Task: estimate the r2SCAN meta-GGA result for an In<sub>Au</sub> center (site 1 of 2) in Ba<sub>8</sub>RhAu<sub>4</sub> [R-3m] (on 1 of 8 sublattice sites).
Answer: lattice parameter along the a axis 9.416 Å, cell length c 22.75 Å, avg. dopant–NN distance (6 neighbors) 3.622 Å and ΔV/V (per-atom volumes) 2.433 %